Simulation summary

## gaseous W(CH3O)(OH)Cl4
ωB97X-D3(BJ) results
molecular dipole moment: 2.09 D